DFT results

PBEsol on HSE06 geometries run on hexagonal GaN, pair made of interstitial hydrogen and a lithium substitutional on gallium, charge +1, spin 1, about Cs symmetry, nucleus: Ga with 4 N at 1.93 to 1.95 Å, 1.95 Å from the atom with the most spin, mean of 2 alike, the lower in isotropic coupling's size of 2 such (remark: the isotropic part lacks core polarization) finished: ⁶⁹Ga isotropic hyperfine coupling = -33.7 MHz, axial hyperfine coupling constant b of ⁶⁹Ga (with A∥ = a + 2b) = 0.97 MHz